According to r2SCAN on r2SCAN+rVV10 geometries, an unsupported (011) nanosheet comprising 8 cationic layers of orthorhombic Pca21-HfO$_2$ (without surface passivation, polar axis along [001], surfaces designated by the film's polarization as cut) (remark: not checked against measurements; the film left that phase as it relaxed, and what it became depends on the search) has a surface excess energy per unit area relative to the parent crystal, averaged over both sides of 1.501 J/m^2, an energy above the bulk monoclinic (P21/c) polymorph of 496.6 meV per cation and a vacuum level (VL) offset of the +P face with respect to the −P face of 0.00 eV.